DFT results

Crystal  Case  Functional  Remark  Result
reaction Ru(OH)* → Ru* + OH* on Ru/Si-terminated CsCl-type RuSi(110)  -  harmonic transition-state theory on rev-vdW-DF2  this method missed its lab check on barriers; the surface itself rearranges  log10 k_fwd (s⁻¹) at 200 °C 3.8; log10 k_fwd (s⁻¹) at 300 °C 5.3; log10 k_fwd (s⁻¹) at 400 °C 6.3; log10(k_rev/s⁻¹) at 300 °C, per site at unit coverages 8.7
the reaction SiBrI2* → SiI2* + Br* on Si-terminated TiSi(210) (axes b < c < a)  -  harmonic transition-state theory on r2SCAN+rVV10//rev-vdW-DF2  the same calculation in rev-vdW-DF2 missed its lab check on barriers; no saddle was found on the path  log10 k_fwd (s⁻¹) at 200 °C 12.6; log10 k_fwd (s⁻¹) at 300 °C 12.7; log10 k_fwd (s⁻¹) at 400 °C 12.8
reaction Mo((CH3)3CN)2(N(CH3)2)2* + H* → Mo((CH3)3CN)2(N(CH3)2)* + HN(CH3)2* on Mo(110) precovered with 9.1 H per nm²  surface cell area 1.75 nm²  harmonic transition-state theory on r2SCAN+rVV10//rev-vdW-DF2  the same calculation in rev-vdW-DF2 missed its lab check on clean surfaces' barriers; the barrier may be too low, as DFT didn't follow the whole path; DFT didn't follow the whole path; may be too fast, as any rise to the separated fragments isn't counted  log10(kf/s⁻¹) at 200 °C, per site at unit coverages -2.7; log10(kf/s⁻¹) at 300 °C, per site at unit coverages 0.2; log10(kf/s⁻¹) at 400 °C, per site at unit coverages 2.2
the reaction CH3CH(CH3)NCHCNC(CH2)CH3* → CH3CH(CH2)NCHCNC(CH2)CH3* + H* on Ni-terminated δ-Ni2Si(100) (axes b < a < c)  -  harmonic transition-state theory on optB88-vdW//rev-vdW-DF2  the same calculation in rev-vdW-DF2 missed its lab check on barriers  log10 k_fwd (s⁻¹) at 200 °C 1.7; log10 k_fwd (s⁻¹) at 300 °C 3.4; log10 k_fwd (s⁻¹) at 400 °C 4.7; log10(k_rev/s⁻¹) at 300 °C, per site at unit coverages 8.7
splitting of chemisorbed CH3F into adsorbed CH3 and a fluorine adatom on Al-terminated RuAl(100)  -  harmonic transition-state theory on r2SCAN+rVV10//rev-vdW-DF2  the same calculation in rev-vdW-DF2 missed its lab check on barriers; a structure isn't fully relaxed  log10 k_fwd (s⁻¹) at 200 °C 9.5; log10 k_fwd (s⁻¹) at 300 °C 10.1; log10 k_fwd (s⁻¹) at 400 °C 10.6; log10(k_rev/s⁻¹) at 300 °C, per site at unit coverages -13.6; log10 of the reactive sticking probability at 300 °C -1.6
dissociation step *CH3C(CH)NC(CH3)N → *CH3C(CH)N + *CH3CN on the (110) facet of NiAl terminated by both Al and Ni  -  harmonic transition-state theory on rev-vdW-DF2  this method missed its lab check on barriers  log10 k_fwd (s⁻¹) at 200 °C -0.4; log10 k_fwd (s⁻¹) at 300 °C 2.0; log10 k_fwd (s⁻¹) at 400 °C 3.7; log10(k_rev/s⁻¹) at 300 °C, per site at unit coverages 3.5
reaction Ni(tmeda)Cl2* + SiCl3* → Ni(tmeda)Cl* + SiCl4* on Si-terminated NiSi2(111)  tmeda: tetramethylethylenediamine  harmonic transition-state theory on r2SCAN+rVV10//rev-vdW-DF2  the same calculation in rev-vdW-DF2 missed its lab check on barriers; close to its periodic image, so may depend on the cell's size; the path may rise further; only an estimate, as no saddle converged  log10(kf/s⁻¹) at 200 °C, per site at unit coverages 5.6; log10(kf/s⁻¹) at 300 °C, per site at unit coverages 6.7; log10(kf/s⁻¹) at 400 °C, per site at unit coverages 7.5; log10(k_rev/s⁻¹) at 300 °C, per site at unit coverages 3.3
Rh(CH2CHCH2)3* + O* → Rh(CH2CHCH2)2(CH2CHCH)* + OH* on Rh(111) predosed to 10.2 O per nm²  surface cell area 1.57 nm²  harmonic transition-state theory on rev-vdW-DF2  this method missed its lab check on clean surfaces' barriers; may be too fast, as any rise to the separated fragments isn't counted  log10(kf/s⁻¹) at 200 °C, per site at unit coverages -2.8; log10(kf/s⁻¹) at 300 °C, per site at unit coverages 0.0; log10(kf/s⁻¹) at 400 °C, per site at unit coverages 1.9
cleavage of hydrogen from surface-bound CHOH, with HCO and H both staying adsorbed, on tetragonal WSi2(112) terminated by silicon  -  harmonic transition-state theory on RPBE//rev-vdW-DF2  the surface itself rearranges  log10 k_fwd (s⁻¹) at 200 °C 7.2; log10 k_fwd (s⁻¹) at 300 °C 8.4; log10 k_fwd (s⁻¹) at 400 °C 9.1
CH3CH* dissociation to CH3* + CH* on NbSi2(10-12)-Si  -  harmonic transition-state theory on rev-vdW-DF2  this method missed its lab check on barriers  log10 k_fwd (s⁻¹) at 200 °C -5.3; log10 k_fwd (s⁻¹) at 300 °C -2.1; log10 k_fwd (s⁻¹) at 400 °C 0.2; log10(k_rev/s⁻¹) at 300 °C, per site at unit coverages -6.5
dissociation step *AlH2(CH3) → *AlH2 + *CH3 on the (111) facet of Al3Sc terminated by both Al and Sc  -  harmonic transition-state theory on optB88-vdW//rev-vdW-DF2  the same calculation in rev-vdW-DF2 missed its lab check on barriers  log10 k_fwd (s⁻¹) at 200 °C 3.4; log10 k_fwd (s⁻¹) at 300 °C 4.9; log10 k_fwd (s⁻¹) at 400 °C 6.0; log10(k_rev/s⁻¹) at 300 °C, per site at unit coverages 7.3; log10 of the reactive sticking probability at 300 °C 0.0
Si2H6(ads) → SiH3SiH2(ads) + H(ads) on Si-terminated C54-phase TiSi2(111)  -  harmonic transition-state theory on rev-vdW-DF2  this method missed its lab check on barriers  log10 k_fwd (s⁻¹) at 200 °C 11.8; log10 k_fwd (s⁻¹) at 300 °C 11.9; log10 k_fwd (s⁻¹) at 400 °C 12.0; log10(k_rev/s⁻¹) at 300 °C, per site at unit coverages 9.4; log10 of the reactive sticking probability at 300 °C -0.1
CH3C(CH)(O)O(ads) → CH3C(O)O(ads) + CH(ads) on Ru(10-11)  -  harmonic transition-state theory on rev-vdW-DF2  this method missed its lab check on barriers  log10 k_fwd (s⁻¹) at 200 °C 11.0; log10 k_fwd (s⁻¹) at 300 °C 11.4; log10 k_fwd (s⁻¹) at 400 °C 11.7; log10(k_rev/s⁻¹) at 300 °C, per site at unit coverages -3.3
loss of one I atom from adsorbed SiCl2I2 to the Ni/Si-terminated NiSi(111) surface, leaving SiCl2I* and I*  -  harmonic transition-state theory on r2SCAN+rVV10//rev-vdW-DF2  the same calculation in rev-vdW-DF2 missed its lab check on barriers  log10 k_fwd (s⁻¹) at 200 °C 10.7; log10 k_fwd (s⁻¹) at 300 °C 11.1; log10 k_fwd (s⁻¹) at 400 °C 11.4; log10(k_rev/s⁻¹) at 300 °C, per site at unit coverages -6.0; log10 of the reactive sticking probability at 300 °C -0.4
the reaction SiCl3F* → SiCl2F* + Cl* on Si-terminated TaSi2(10-12)  -  harmonic transition-state theory on RPBE//rev-vdW-DF2  the reactant is unbound in this method, so this means little  log10 k_fwd (s⁻¹) at 200 °C 4.3; log10 k_fwd (s⁻¹) at 300 °C 5.7; log10 k_fwd (s⁻¹) at 400 °C 6.6
the reaction CHCHCO* → CCHCO* + H* on Ni(111)  -  harmonic transition-state theory on r2SCAN+rVV10//rev-vdW-DF2  the same calculation in rev-vdW-DF2 missed its lab check on barriers  log10 k_fwd (s⁻¹) at 200 °C 6.6; log10 k_fwd (s⁻¹) at 300 °C 7.8; log10 k_fwd (s⁻¹) at 400 °C 8.6; log10(k_rev/s⁻¹) at 300 °C, per site at unit coverages 8.3
the reaction Cu(hfac)* → Cu(CF3C(O)CC(CF3)O)* + H* on Al-terminated θ-CuAl2(001)  hfac: hexafluoroacetylacetonate  harmonic transition-state theory on RPBE//rev-vdW-DF2  the barrier may be too low, as DFT didn't follow the whole path  log10 k_fwd (s⁻¹) at 200 °C -7.9; log10 k_fwd (s⁻¹) at 300 °C -4.1; log10 k_fwd (s⁻¹) at 400 °C -1.4; log10(k_rev/s⁻¹) at 300 °C, per site at unit coverages 1.5
the reaction SiHCH3* → CH3* + SiH* on Si-terminated IrSi(011) (axes b < a < c)  -  harmonic transition-state theory on rev-vdW-DF2  this method missed its lab check on barriers  log10 k_fwd (s⁻¹) at 200 °C 3.8; log10 k_fwd (s⁻¹) at 300 °C 5.4; log10 k_fwd (s⁻¹) at 400 °C 6.4; log10(k_rev/s⁻¹) at 300 °C, per site at unit coverages 5.4
the reaction SiF4* → SiF3* + F* on Si-terminated PtSi(011) (axes b < a < c)  -  harmonic transition-state theory on r2SCAN+rVV10//rev-vdW-DF2  the same calculation in rev-vdW-DF2 missed its lab check on barriers  log10 k_fwd (s⁻¹) at 200 °C 2.8; log10 k_fwd (s⁻¹) at 300 °C 4.4; log10 k_fwd (s⁻¹) at 400 °C 5.4; log10(k_rev/s⁻¹) at 300 °C, per site at unit coverages -6.5; log10 of the reactive sticking probability at 300 °C -8.3
reaction Mo(N(CH3)2)2N* + H* → Mo(N(CH3)2)N* + HN(CH3)2* on Mo/N-terminated β-Mo2N(001)  -  harmonic transition-state theory on rev-vdW-DF2  this method missed its lab check on barriers; the saddle is only one stage's, and another may be higher; DFT didn't follow the whole path  log10(kf/s⁻¹) at 200 °C, per site at unit coverages -3.6; log10(kf/s⁻¹) at 300 °C, per site at unit coverages -0.7; log10(kf/s⁻¹) at 400 °C, per site at unit coverages 1.4; log10(k_rev/s⁻¹) at 300 °C, per site at unit coverages 6.6
the reaction cyclo[CH2CH2CH2CH2CH2CH2CHCH]* → cyclo[CH2CH2CH2CHCH2CH2CHCH]* + H* on Ir(111)  -  harmonic transition-state theory on RPBE//rev-vdW-DF2  -  log10 k_fwd (s⁻¹) at 200 °C -3.1; log10 k_fwd (s⁻¹) at 300 °C -0.5; log10 k_fwd (s⁻¹) at 400 °C 1.4; log10(k_rev/s⁻¹) at 300 °C, per site at unit coverages 5.8; log10 of the reactive sticking probability at 300 °C -16.6
Ta(CH3)3Cl2* dissociation to Ta(CH3)2Cl2* + CH3* on Al3Ta(110)-Al  -  harmonic transition-state theory on RPBE//rev-vdW-DF2  an adsorbed state has a lower form, perhaps behind a barrier; DFT didn't follow the whole path; the reactant is unbound in this method, so this means little  log10 k_fwd (s⁻¹) at 200 °C 1.2; log10 k_fwd (s⁻¹) at 300 °C 2.8; log10 k_fwd (s⁻¹) at 400 °C 3.9
bond scission of adsorbed COOH that gives COH* and O* on copper (111)  -  harmonic transition-state theory on r2SCAN+rVV10//rev-vdW-DF2  the same calculation in rev-vdW-DF2 missed its lab check on barriers; probably too high; only an estimate, as no saddle converged  log10 k_fwd (s⁻¹) at 200 °C -6.6; log10 k_fwd (s⁻¹) at 300 °C -3.0; log10 k_fwd (s⁻¹) at 400 °C -0.4; log10(k_rev/s⁻¹) at 300 °C, per site at unit coverages 7.7
Ti(CH3)2Cl2* + H* → Ti(CH3)Cl2* + CH4* on Al-terminated Al3Ti(110)  -  harmonic transition-state theory on RPBE//rev-vdW-DF2  -  log10(kf/s⁻¹) at 200 °C, per site at unit coverages 5.2; log10(kf/s⁻¹) at 300 °C, per site at unit coverages 6.7; log10(kf/s⁻¹) at 400 °C, per site at unit coverages 7.7; log10(k_rev/s⁻¹) at 300 °C, per site at unit coverages -1.8